Computed values

| Formula | Space group | Theory | Density [g/cm³] | Energy above competing phases [meV/atom] | Cohesive energy [eV/atom] | States at Fermi level [per eV per atom] |
|---|---|---|---|---|---|---|
| orthorhombic Au3Pb2 | Fdd2, #43 | r2SCAN+rVV10 | 14.94 | 16 | 3.57 | 0.34 |
| cubic Mg3Ta2Al18 | Fd-3m, #227 | r²SCAN | 3.83 | -2 | 3.86 | 0.33 |